Computed values

- tetragonal ordered SrS0.5Te0.5 in P4/mmm, No. 123: vdW-DF-C09 (remark: without LO-TO splitting) maximum zone-center phonon frequency (no LO-TO splitting) 178 cm⁻¹
- trigonal Ba3Al2MoO9 in P-3m1, No. 164: DFT-PBEsol elastic stiffness coefficient c44 64.74 GPa, frequency of the highest optical mode at Γ in the computed cell 740.0 cm⁻¹, polycrystalline Poisson's ratio ν (Hill average) 0.287, polycrystalline longitudinal elastic wave velocity vl 6.321 km/s, speed of sound (shear waves, polycrystal) 3.454 km/s, elastic Debye temperature θD 498.9 K
- orthorhombic Co3Al2Ge2 in Immm, No. 71: DFT (LDA) density of electronic states g(E) within roughly 0.2 eV on either side of the Fermi level 0.480 states/eV per atom
- orthorhombic TiMo2TaSi4 in Pmm2, No. 25: HISS density of electronic states g(E) within roughly 0.2 eV on either side of the Fermi level 0.283 states/eV per atom, shear modulus (VRH average) 96.03 GPa, E_Hill 249.3 GPa, polycrystalline Poisson's ratio ν (Hill average) 0.298, polycrystalline longitudinal elastic wave velocity vl 6.620 km/s, speed of sound (shear waves, polycrystal) 3.550 km/s